[r2SCAN+rVV10//rev-vdW-DF2] OC(O)CC(O)CF₂O(a) → CF₂C(O)CC(O)O(a) + O(a) on the Cu(111) facet (remark: not checked against measurements): reaction energy with each species adsorbed separately = 1.24 eV
[ωB97M-V//r2SCAN+rVV10] a-HfO₂ (6.7 OH/nm²), reaction [C4H9S]* + HfI4 → I* + [C4H9S]HfI3 at a full inhibitor layer of butanethiol (bound by BuSH + OH* → C4H9S* + H2O; 3.3 per nm²), less one molecule per cell,, lateral cell area: 1.19 nm² (remark: not checked against measurements; in the adsorbed product the ligand only bridges to the surface; one patch of a glass that a learned potential made): reaction energy from the separated reactants to the adsorbed products = -1.79 eV
[HSE06-D3(BJ)//r2SCAN+rVV10] a-SiO₂ (4.1 OH/nm²), reaction O-[C3H9Si]* + HfCp(NMe2)3 → O-Hf(C5H5)(NMe2)2* + [C3H9Si]NMe2 (HfCp(NMe2)3 = (cyclopentadienyl)tris(dimethylamido)hafnium) at a full inhibitor layer of (dimethylamino)trimethylsilane (bound by SiMe3(NMe2) + H* → SiC3H9* + C2H7N; 2.8 per nm²), lateral cell area: 1.45 nm² (remark: not checked against measurements; one patch of a glass that a learned potential made; the slab has a lower form): reaction energy from the separated reactants to the adsorbed products = -0.26 eV, overall reaction energy, separated reactants to separated products = -0.22 eV
[HSE06-D3(BJ)//r2SCAN+rVV10] amorphous Si₃N₄, surface groups: 4.3 NH₂/nm² + 4.3 NH/nm², reaction Ru(dmbd)(CO)3 → Ru(dmbd)(CO)2* + CO (Ru(dmbd)(CO)3 = tricarbonyl(2,3-dimethylbutadiene)ruthenium) at a full inhibitor layer of acetylacetone (enol) (bound by Hacac + NH2* → C5H7O2* + NH3; 3.4 per nm²), less one molecule per cell,, lateral cell area: 1.16 nm² (remark: not checked against measurements; a spectator ligand has slipped on or left its metal; its edge-sharing tetrahedra may be unusually reactive; one patch of a glass that a learned potential made; the slab has a lower form): overall reaction energy, separated reactants to separated products = 2.11 eV
[PBE0-D3(BJ) on r2SCAN+rVV10 geometries] porous carbon-doped oxide (SiCOH) with a methyl-to-silicon ratio of 2:3 (Si₂₇C₁₈O₄₅H₅₄ supercell), reaction Si-O + H2O → Si-OH + H-O of one molecule with one Si-O bond, single typical site: bond length 1.63 Å, Si under attack with 3 O and 1 C neighbors, departing O with 2 Si neighbors and a bond angle of 134° (remark: the same calculation in r2SCAN+rVV10 missed its lab check on reaction energies; the glass is a bond-switching model): energy change on reaction, starting from the free gas and the gas-free glass (negative when favoured) = -0.10 eV
[RPBE//rev-vdW-DF2] the reaction HBr* + O* → OH* + Br* on Mo/N-terminated β-Mo2N(001) (remark: not checked against measurements): reaction energy with each species adsorbed separately = -1.72 eV
[RPBE//rev-vdW-DF2] reaction CF3C(O)2CHC(CF3)O* → hfac* + O* on Ru(0001), hfac: hexafluoroacetylacetonate (remark: not checked against measurements): reaction energy with each species adsorbed separately = -0.98 eV
[optB88-vdW//r2SCAN+rVV10] clean TiN(100), reaction [C2H5S]* + MoO2Cl2 → Cl* + [C2H5S]MoO2Cl at a full inhibitor layer of ethanethiol (bound by EtSH → C2H5S* + ½ H2; 5.0 per nm²), lateral cell area: 1.78 nm² (remark: not checked against measurements; other bonds change too): overall reaction energy, separated reactants to separated products = 0.08 eV